First-principles data

cubic Ba₂CaMnO₆ (space group Fm3̄m, cubic)
functional: OFR2
density of states within about 0.4 eV of the Fermi level: 0.707 states/eV per atom
spin polarisation near the Fermi level: 60.33 %
largest spin moment on one atom: 1.399 μB

Mg2Si (space group Pnma), Pb substituting for Mg (12-fold site), 1 in 16
functional: DFT (r2SCAN)
density of states within about 0.4 eV of the Fermi level: 0.197 states/eV per atom

Mn3Co7Pt2 (space group Pm), Ni substituting for Co (site 2 of 4), 1 in 14
functional: DFT (r2SCAN)
density of states within about 0.4 eV of the Fermi level: 0.866 states/eV per atom
spin polarisation near the Fermi level: -38.79 %
net spin moment of the cell: 44.62 μB
largest spin moment on one atom: 3.441 μB

La2Zn3GaGe4 (space group P-4m2)
functional: DFT (r2SCAN)
density of states within about 0.4 eV of the Fermi level: 0.311 states/eV per atom

Y3PtAl3Si2 (space group P-62m), neutral Y-on-Al antisite, 27-atom cell
functional: optB88-vdW
density of states within about 0.4 eV of the Fermi level: 0.428 states/eV per atom

CuAu-I-type MnPd, Mn-site Mg, 1 in 16
functional: DFT (r2SCAN)
density of states within about 0.4 eV of the Fermi level: 0.317 states/eV per atom
spin polarisation near the Fermi level: -1.30 %
net spin moment of the cell: 4.562 μB
largest spin moment on one atom: 4.263 μB

delta-Pd₂Al₃ (space group P3̄m1, trigonal), Pd-site Co, 1 in 18
functional: hybrid DFT (HSE06)
remark: doubtful: the average over energy may be far from the value at the Fermi level itself, and can even change the other way
density of states within about 0.4 eV of the Fermi level: 0.204 states/eV per atom

tetragonal Ti₂In₃ (space group P4/m, tetragonal), Ti-site Ta, 1 in 12
functional: hybrid DFT (HSE06)
density of states within about 0.4 eV of the Fermi level: 0.422 states/eV per atom

Ta2TiPt2Se10 (space group P1), neutral Se interstitial, 30-atom cell
functional: HSEsol
density of states within about 0.4 eV of the Fermi level: 0.234 states/eV per atom

orthorhombic TaMoCo₄Pt₂ (space group Amm2, orthorhombic), neutral Ta-on-Pt antisite (site 1 of 2), 32-atom cell
functional: BEEF-vdW
density of states within about 0.4 eV of the Fermi level: 0.877 states/eV per atom
spin polarisation near the Fermi level: -10.57 %
net spin moment of the cell: 8.129 μB
largest spin moment on one atom: 0.777 μB

tetragonal CaPtAuAl₂ (space group P4/nmm, tetragonal), neutral N interstitial, 30-atom cell
functional: DFT (r2SCAN)
density of states within about 0.4 eV of the Fermi level: 0.421 states/eV per atom

rhombohedral Ta₂Mo₅ (space group R3̄m, rhombohedral), neutral Mo vacancy (next to 2 Mo and 6 Ta), 28-atom cell
functional: hybrid DFT (HSE06)
density of states within about 0.4 eV of the Fermi level: 0.469 states/eV per atom

orthorhombic Y₂Ir₃PdGa₄ (space group C222, orthorhombic)
functional: HISS
density of states within about 0.4 eV of the Fermi level: 0.405 states/eV per atom

BaSr2Mg (space group C2/m), Cd substituting for Mg, 1 in 8
functional: hybrid DFT (HSE06)
density of states within about 0.4 eV of the Fermi level: 0.915 states/eV per atom

hexagonal TiPtGa (space group P6₃/mmc, hexagonal), Ti-site Ta, 1 in 12
functional: DFT (PBEsol)
density of states within about 0.4 eV of the Fermi level: 0.642 states/eV per atom

ZrPt2S2Te4 (space group P3m1)
functional: vdW-DF2
density of states within about 0.4 eV of the Fermi level: 0.392 states/eV per atom

rhombohedral Au₅In (space group R32, rhombohedral)
functional: hybrid DFT (HSE06)
remark: doubtful
density of states within about 0.4 eV of the Fermi level: 0.249 states/eV per atom

tetragonal LaNiO₂ (space group P4/mmm, tetragonal), Ni-site Cr, 1 in 8
functional: DFT (r2SCAN)
density of states within about 0.4 eV of the Fermi level: 0.088 states/eV per atom
spin polarisation near the Fermi level: -36.72 %
net spin moment of the cell: 2.344 μB

α′-Ag3In (space group Pm-3m), Zn substituting for Ag, 1 in 24
functional: SOGGA
remark: doubtful
density of states within about 0.4 eV of the Fermi level: 0.295 states/eV per atom

fcc palladium, substitutional As dopant, 1 in 27
functional: DFT (LDA)
density of states within about 0.4 eV of the Fermi level: 1.561 states/eV per atom

orthorhombic Nb₁₂InSb₃ (space group Pmmm, orthorhombic), neutral C interstitial, 32-atom cell
functional: DFT (r2SCAN)
remark: doubtful: the average over energy may be far from the value at the Fermi level itself, and can even change the other way
density of states within about 0.4 eV of the Fermi level: 0.657 states/eV per atom

L12 AuCu3 (space group Pm-3m), Pt substituting for Au, 1 in 8
functional: HISS
density of states within about 0.4 eV of the Fermi level: 0.197 states/eV per atom

tetragonal CaPdIn₅ (space group P4/mmm, tetragonal), neutral In vacancy (12-fold site), 28-atom cell
functional: hybrid DFT (HSE06)
density of states within about 0.4 eV of the Fermi level: 0.326 states/eV per atom

Ni4InAuZn2 (space group Cmmm)
functional: DFT (r2SCAN)
density of states within about 0.4 eV of the Fermi level: 0.473 states/eV per atom